Computed values

r2SCAN+rVV10 on rescaled r2SCAN geometries gives P in an interstitial position in trimolybdenum silicide (Mo3Si) [Pm-3n] (ground-state site, P source gas: P2) (remark: not checked against measurements) a solution energy (without zero-point energy) of 4.36 eV and a solution energy (with zero-point energy from r2SCAN) of 4.41 eV.

RPBE on r2SCAN geometries gives Ti at the Rh position in rhodium aluminide (RhAl) [Pm-3m] (remark: not checked against measurements) a solution energy (against bulk Ti and bulk Rh) of 2.22 eV.

PBEsol on r2SCAN geometries gives Ga on N's site in Ti2N [P42/mnm] (rich limits set by the pure elements or spontaneous vacancies, ignoring other compounds) (remark: not checked against measurements) a solution energy (Ti-rich, Ga from bulk Ga) of 2.54 eV and a solution energy (N-rich, Ga from bulk Ga) of 6.96 eV.

DD-PBE0 on r2SCAN geometries gives an extra Ir atom in amorphous Al2SiO5 (charge +3, Fermi level at mid-gap, mean over cells' lowest sites) (remark: not checked against measurements; a learned potential made the glass) a solution energy (against a free Ir atom) of -1.06 eV.